Compound; Case; Theory; Remark; Result
interface between Ta(110) and PtSi(011) (MnP structure); -; r2SCAN+rVV10; this method failed its lab check; "work of separation 3.74 J/m²; work of adhesion (at most twice the metal's surface energy) 3.74 J/m²; contact angle 72 degrees"
SnSb2Te4(0001) covered by YOF(0001); -; r2SCAN+rVV10; -; "work of separation 0.23 J/m²; shortest distance across 3.18 Å; interface dipole 0.02 eV"
Pnma TlAgTe(100) on Fdd2 PdF4(010); -; r2SCAN+rVV10 with HSE06 band edges; -; "valence offset (film less substrate) 2.25 eV; conduction offset (film less substrate) 0.18 eV"
Si(001)–Hf2Ni interface; -; r2SCAN meta-GGA; -; interface energy -0.22 J/m²
P63/mmc Zr(0001) on Pmc21 InGaN2(010) [wurtzite (10-10)]; -; r2SCAN+rVV10; this method failed a lab check: work of separation; work of separation 3.86 J/m²
Sr(001) on Ti-ended Ti5Si3(0001) (Mn5Si3 structure); -; r2SCAN+rVV10; -; "work of separation 1.46 J/m²; work of adhesion (at most twice the metal's surface energy) 0.84 J/m²; contact angle 0 degrees; spacing 1.97 Å"
F_i at the NiGe(101)/Ge(111) interface; 1.79×10¹⁴ atoms/cm²; r2SCAN meta-GGA; "another sort of site lies lower; the Fermi level reaches a band edge; an idealized interface; this method failed its lab check"; shift of the electron barrier (doped less clean) 0.12 eV
ZrTe3(10-1)/cubic GaN(110) stack; -; r2SCAN+rVV10 with HSE06 band edges; this method failed a lab check: a barrier's change between two metals on one substrate; "electron barrier 1.24 eV; hole barrier 1.76 eV"